DFT results

Crystal; Symmetry; System; Method; Result
(001) FeLaSi2 surface; No. 63; 10.0 Å film; PBEsol; "average nearest-neighbour interatomic distance 2.457 Å; film thickness measured between the outermost atomic centers 8.250 Å; minimum distance between any two atoms 2.218 Å"
IrNiO4; -; (010)-oriented film, about 12 Å thick ({110} on the underlying tetragonal axes), with S for the outermost O; PBEsol; "average nearest-neighbour interatomic distance 1.924 Å; vertical distance between the top and bottom atoms 12.95 Å; substituent–host nearest-neighbor distance in the film 2.247 Å"